First-principles data

DFT-PBEsol gives MgPb2Se3 (P-3m1) a minimum optical phonon frequency ω_min at the Γ point (imaginary modes negative) of 50.16 cm⁻¹.
r2SCAN+D3(BJ) predicts that Zn2HgMgS4 (I-42m, tetragonal) has a minimum optical phonon frequency ω_min at the Γ point (imaginary modes negative) of 51.82 cm⁻¹, an average electronic part of the relative permittivity of 5.511, an orientationally averaged refractive index in the long-wavelength limit of 2.348 and a refractive index difference ne − no of 0.018.
PET-OMat-S (machine-learned potential) gives L10 PtV ((100)-plane biaxial strain: +1.5%) a minimum optical phonon frequency ω_min at the Γ point (imaginary modes negative) of 150.3 cm⁻¹.
DFT-r2SCAN gives HgCd4SeTe4 (R3m, rhombohedral) a minimum optical phonon frequency ω_min at the Γ point (imaginary modes negative) of 18.07 cm⁻¹, a lattice thermal conductivity (κxx + κyy + κzz)/3 at 300 K of 1.752 W m-1 K-1, a lattice contribution to the thermal conductivity normal to the c axis at 300 K of 1.986 W m-1 K-1 and a mean phonon thermal conductivity κph at 300 K, excluding phonon-isotope scattering of 1.767 W m-1 K-1.
DFT-PBEsol gives PbInSb2 (R-3m, rhombohedral) a minimum optical phonon frequency ω_min at the Γ point (imaginary modes negative) of 70.40 cm⁻¹.
DFT-PBEsol predicts that CuCeGe (P63/mmc, hexagonal) has a minimum optical phonon frequency ω_min at the Γ point (imaginary modes negative) of 58.68 cm⁻¹.
DFT-r2SCAN predicts that Ge3Si6C (Cm, monoclinic) (uniaxial [001] strain of +3%, laterally clamped) has a minimum optical phonon frequency ω_min at the Γ point (imaginary modes negative) of 106.0 cm⁻¹.
DFT-PBEsol gives Ba2H3Br (P-3m1, trigonal) a minimum optical phonon frequency ω_min at the Γ point (imaginary modes negative) of 70.67 cm⁻¹, an average electronic part of the relative permittivity of 4.566 and an orientationally averaged refractive index in the long-wavelength limit of 2.137.
MACE-MPA-0 (machine-learned potential) gives IrNb3 (Pm-3n, cubic) ((001)-plane biaxial strain: -0.5%) a minimum optical phonon frequency ω_min at the Γ point (imaginary modes negative) of 69.02 cm⁻¹.
MACE-MPA-0 (machine-learned potential) predicts that SnVTa (Imma, orthorhombic) has a minimum optical phonon frequency ω_min at the Γ point (imaginary modes negative) of -54.69 cm⁻¹.
PET-OMat-S (machine-learned potential) gives Ga3PAsSb (C222, orthorhombic) a minimum optical phonon frequency ω_min at the Γ point (imaginary modes negative) of 60.93 cm⁻¹, a lattice thermal conductivity (κxx + κyy + κzz)/3 at 300 K of 15.37 W m-1 K-1 and a mean phonon thermal conductivity κph at 300 K, excluding phonon-isotope scattering of 15.60 W m-1 K-1.
DFT-PBEsol gives Si3Se4 (Pbam, orthorhombic) (uniaxial [010] strain of +1.6%, laterally clamped) (remark: doubtful: a control may not isolate what it is meant to, or may not be quite as described) a minimum optical phonon frequency ω_min at the Γ point (imaginary modes negative) of 43.48 cm⁻¹.
AM05 predicts that TiAu4 (I4/m) (+2.4% biaxial strain in the (110) plane) has a minimum optical phonon frequency ω_min at the Γ point (imaginary modes negative) of 83.17 cm⁻¹.
DFT-r2SCAN gives MgIn2SnO6 (R3) a minimum optical phonon frequency ω_min at the Γ point (imaginary modes negative) of 139.2 cm⁻¹, an average electronic part of the relative permittivity of 4.016, an orientationally averaged refractive index in the long-wavelength limit of 2.004 and a refractive index difference ne − no of -0.050.
DFT-HSE06 predicts that Co2Si (Fm-3m, cubic) (remark: doubtful) has a minimum optical phonon frequency ω_min at the Γ point (imaginary modes negative) of -364.0 cm⁻¹.
SevenNet-0 (machine-learned potential) gives ordered Ba0.5Sr1.5Zn (P4mm, tetragonal) ([001] axis strained uniaxially by +2%) a minimum optical phonon frequency ω_min at the Γ point (imaginary modes negative) of 30.20 cm⁻¹.